First-principles data

antipolar orthorhombic (Pbca) HfO2 with Ti on 12.5% of the cation sites, clamped to the polar phase's (001) plane at +2% biaxial strain, in its own lowest orientation, one quasi-random Hf28Ti4O64 cell; r2SCAN+rVV10; mean Bader charge on Ti atoms 2.35 e; mean Bader charge on Hf atoms 2.73 e; mean Bader charge on O atoms -1.34 e